DFT results

DFT (PBEsol) gives the (100) surface of orthorhombic VNbS4 [Cmmm] (t_film = 12.3 Å) a density of states within about 0.2 eV of the Fermi energy of 0.700 states/eV per atom. DFT (PBEsol) predicts that the (100) surface of CrB-type CaSi [Cmcm] (t_film = 4.5 Å) has a work function Φ of 3.1 eV. DFT (PBEsol) gives a (111) slab of MnNi3 (thickness of about 8 Å, with substitution of the outermost Ni by Pt) a work function Φ of 5.5 eV. BLYP gives the (010) surface of orthorhombic Pd2SiGe [Pmc21] (t_film = 12.3 Å) a work function Φ of 3.9 eV.